[r2SCAN meta-GGA] interstitial O in amorphous InGaZnO4 of low density (5.53 g/cm³), charge -1, with O bonded to Ga at 1.85 Å, Zn at 1.99 Å, In at 2.17 Å, Zn at 2.22 Å (remark: a learned potential made the glass): Bader charge of that O = -1.30 e
[r2SCAN meta-GGA] interstitial O in amorphous Ga-Zn oxide (Ga:Zn = 5:1), charge -1, with O bonded to Ga at 1.88 Å, Ga at 1.92 Å, Ga at 2.05 Å (remark: a learned potential made the glass; a lower form of another sort isn't counted): Bader charge of that O = -1.15 e